| Compound | Symmetry | Case | Theory | Result |
|---|---|---|---|---|
| alpha-CsSb | P212121 | temperature: 300 | r²SCAN | lattice thermal conductivity κ_L in the c direction at 300 K from the phonon BTE with the r2SCAN functional 0.20 W/mK |
| TiZn2In | P4/mmm | - | r²SCAN | mean atomic volume 16.5 Å3/atom |
| BeN2Si | Pmc21 | - | an optimally tuned hybrid (PBE-based) | excess of the minimum direct energy gap over E_g as predicted by the optimally tuned hybrid 0.61 eV; tuned short-range exact-exchange admixture 29.6 %; WF spread Ω for the orbital used to tune the hybrid 1.22 Å² |
| Al6HfZr | I4mm | spin-orbit: if heavy | the Boltzmann equation for a metal (on r²SCAN's electron-phonon coupling, with PBEsol's spin-orbit correction) | resistivity due to phonon scattering at 300 K, calculated with the r2SCAN functional and any correction for spin-orbit interaction 11.09 μΩ·cm; ρ_ph(300 K) along the best-conducting direction (r2SCAN, SOC-corrected where applicable) 9.23 μΩ·cm; ratio of worst-direction to best-direction resistivity in r2SCAN, after any SOC correction 2.01; electronic mean free path ℓ at T = 300 K from r²SCAN, with any spin–orbit coupling correction included 17.7 nm; electron transport relaxation time τ_tr at 300 K (Drude model, r2SCAN, incl. any SOC correction) 21.5 fs; r2SCAN square-wire resistivity ρ (w = 8 nm, T = 300 K, any SOC correction included) 28.2 μΩ·cm |